DFT results

Bi on Cd's site in wurtzite CdS (P63mc) was studied in HSE06, where its Bi–S nearest-neighbour bond length for charge +1 equals 2.67 angstrom and its off-center distance of the Bi dopant, charge state +1 equals 0.03 angstrom.